HSE06 on r²SCAN geometries gives a Zn atom (bonded to 3 O; to 4 O without the defect; 3.95 Å from the defect) at interstitial H (charge -1; as a hydroxyl; nearest metals Zn at 2.6 Å, In at 2.7 Å, Ga at 2.8 Å, In at 2.9 Å and In at 2.9 Å) in non-crystalline In–Ga–Zn oxide with [In]:[Ga]:[Zn] = 5:1:6 (remark: such values missed their lab check; a learned potential made the glass; it may ionize in a larger cell; metals trap two of the electrons, and in HSE06 such forms are almost never as stable as charge +1) a ⁶⁷Zn C_Q of 18.5 MHz.

r²SCAN ΔSCF on r²SCAN+rVV10 geometries predicts that an Al atom (bonded to 2 C and Cl, and to F of the surface) of intact adsorbed AlMe2Cl on amorphous SiO2 bearing 4.1 fluorine atoms per square nanometer (coverage 0.69 per nm²) (remark: its lab check passed, but had no case like this; one small patch, and a learned potential made the glass; the surface is metastable, as it has a lower form; its calibration, in a metal, may not carry over; at best metastable, as a reacted form is lower) has a binding energy E_b of the aluminum 2p3/2 level with respect to the vacuum level of the surface without adsorbates (calibrated to one measured line) of 79.60 eV.

optB88-vdW//rev-vdW-DF2 predicts that the reaction HCOOH* → CHOH* + O* on Ir(111) precovered with 3.9 CO per nm² (1.03 nm² cell) (remark: not checked against measurements) has a reaction energy with each species adsorbed separately of 0.35 eV.

HSE06 hybrid DFT gives the Au–Mn complex (Au(Si)–Mn(i)) in diamond cubic Si [Fd-3m] (charge 0, spin 2, about Cs symmetry, nucleus: Si with 4 Si at 2.35 to 2.42 Å and 1 Mn at 2.77 Å, 2.77 Å from the atom with the most spin) (remark: sensitive to the k-mesh; the isotropic part lacks core polarization) a ²⁹Si isotropic hyperfine coupling constant of -4.92 MHz and a ²⁹Si anisotropic HFCC A_aniso (A∥ = A_iso + 2A_aniso) of -0.97 MHz.